Ba4PoI4 (C2/m)
functional: PET-MAD-S 1.6 (machine-learned potential)
minimum optical phonon frequency ω_min at the Γ point (imaginary modes negative): 27.13 cm^-1

CaPdF4 (I4/mcm), Sr substituting for Ca, 1 in 4
functional: r²SCAN+rVV10
ΔE_sub: -0.02 eV